Task: estimate the r2SCAN+rVV10 result for the etch step (*N)SiF3 + HF(g) + NH3(g) → *NH + NH3(g) + SiF4(g) (HF breaking the last Si-N back bond, with NH3 as the proton's relay; once the site has reacted with 2 HF) on F/NH-terminated a-Si3N4 (4.3 F/nm², 4.3 NH/nm²) (reaction site: Si, initial bonds to F: 1.57, 1.58 and 1.58 Å, to N: 1.67 Å, bond broken: 1.67 Å, cell area: 1.16 nm²) (remark: one patch of a glass that a learned potential made; one site of one small amorphous model; the surface is metastable, as it has a lower form).
Answer: highest occupied level of the slab (before the step, relative to vacuum) -6.19 eV and lowest unoccupied level of the slab (before the step, relative to vacuum) -1.97 eV

Task: estimate the r2SCAN+rVV10 result for the reaction O-H* + SiHCl3 → O-SiCl3* + H2 (first ligand exchange) on a-SiO2 at a surface coverage of 4.1 OH/nm² (cell area 1.45 nm²) (remark: one patch of a glass that a learned potential made).
Answer: highest occupied level of the slab (after the step, with any gaseous product gone, relative to vacuum) -8.12 eV, lowest unoccupied level of the slab (after the step, with any gaseous product gone, relative to vacuum) -1.93 eV and change in the cell's outward dipole (after the step, with any gaseous product gone, from the surface before the step) -0.02 e Å

Q: What does r2SCAN+rVV10 give for the etch step (*Ge)(*Si)(*SiCl)SiCl + HCl(g) → (*Si)(*SiCl)SiCl2 + *GeH (HCl breaking the Si-Ge back bond; Ge in place of one of the site's Si neighbours) on dimerized Si(100)-(2×1) with one terminal Si-Cl bond per dimer atom (cell area 1.18 nm²) (remark: its k-points omit Γ, so the gap may be too wide)?
A: The highest occupied level of the slab (before the step, relative to vacuum) is -6.18 eV and the lowest unoccupied level of the slab (before the step, relative to vacuum) is -4.68 eV.